At the HSE06, as a correction to r2SCAN level, O16RaSm2W4(001) surface in #15 (remark: 4f levels left out) shows a depth of the HSE06 conduction band minimum below the vacuum level of 1.41 eV and an ionization energy of the lowest-energy surface (HSE06) of 6.93 eV.
At the DFT-r2SCAN level, AgAlSe4Si in #82 shows a density of 4.45 g cm⁻³, an E_hull (compound itself excluded from the hull) of 8 meV/atom and a cohesive energy of the solid of 3.68 eV per atom.